Computed values

When the reaction HCOOH* → COOH* + H* on Ru(0001) precovered with 0.6 cymene per nm² (1.59 nm² cell, cymene: p-cymene) is calculated with optB88-vdW//rev-vdW-DF2 (remark: the same calculation in rev-vdW-DF2 missed its lab check on clean surfaces' barriers; any barrier to entering the layer is left out), the energy of the transition state relative to the gas-phase reactant is -0.48 eV. When an unsupported 1.87-nm-thick nanosheet with (01-11) faces, made of Ta2N (space group #164) (atomic layers: 24, termination: Ta on N (both faces), unrelaxed first interlayer spacing: 0.18 Å, temperature: 300 K, current direction: [2-1-10]) is calculated with RPBE on rescaled r²SCAN geometries (remark: not checked against measurements), the ballistic conductance per width is 14.7 G₀/nm, the ballistic conductance per cross-sectional area is 0.605 ×10¹⁵ S/m², the ratio to the bulk's ballistic conductance per area is 0.890 and the ratio to the bulk's conductivity (at the same constant relaxation time) is 0.593. We ran r²SCAN with semicore states on a Zn atom (bonded to 4 O at 1.91 to 2.01 Å) in amorphous oxide of Ga and Zn in the atomic ratio 1:1 (no defects, quench #3) (remark: such values missed their lab check; a learned potential made the glass) and found that its quadrupole coupling C_Q of ⁶⁷Zn is -13.3 MHz. When H adatom on Ni-terminated δ-Ni2Si(100) (b < a < c setting) with 5.7 Cl nm⁻² preadsorbed (1.05 nm² surface supercell) is calculated with rev-vdW-DF2, the net Bader charge on the adsorbate is -0.19 e, the work function change on adsorption is -0.05 eV and the highest harmonic wavenumber of the adsorbate is 1341 cm-1. We ran HSE06 on r²SCAN geometries on Si3Ge:P (host space group P-4m2, [P] = 3.8×10²⁰ cm⁻³, 1.04% of Si sites) (ordered alloy, neutral dopants in periodic images, 4 Si neighbours, cell of undoped host at r2SCAN, -42m, no SOC) (remark: this method missed its lab check; another form is close in energy, and other methods may prefer it) and found that its optical effective mass (undoped host with as many electrons in rigid bands) is 0.422 m_e and its unscreened plasma energy (undoped host with as many electrons in rigid bands) is 1.11 eV. When a substitutional Re impurity at the Zr site in ZrN (space group #225) (Δμi ≤ 0 and vacancy E_f ≥ 0 as the only bounds on the rich limits, no limits from other compounds) is calculated with PBEsol on r²SCAN geometries (remark: not checked against measurements), the solution energy (Zr-rich, Re from bulk Re) is 4.48 eV and the solution energy (N-rich, Re from bulk Re) is 1.51 eV. When gaseous RuCl(CO)4 (name: tetracarbonylchlororuthenium) is calculated with G0W0@ωB97X-D3(BJ)//ωB97X-D3(BJ) (remark: not checked against measurements), the binding energy of occupied level 13 (counted from the highest, with levels of like energy grouped) is 16.2 eV, the binding energy of occupied level 14 (counted from the highest, with levels of like energy grouped) is 16.6 eV, the binding energy of occupied level 15 (counted from the highest, with levels of like energy grouped) is 16.9 eV, the binding energy of occupied level 16 (counted from the highest, with levels of like energy grouped) is 17.1 eV, the binding energy of occupied level 17 (counted from the highest, with levels of like energy grouped) is 17.3 eV and the binding energy of occupied level 18 (counted from the highest, with levels of like energy grouped) is 19.7 eV. When a substitutional Zn impurity at the vanadium site in V2AlC (space group #194) is calculated with optB86b-vdW on r²SCAN geometries (remark: not checked against measurements), the solution energy (against bulk Zn and bulk V) is 2.71 eV.